Crystal, Space group, System, Method, Calculated bandgap [eV]
Y4Sc2InGaN8, Cm, -2.4% biaxial strain parallel to (001), GGA-PBE, 0.64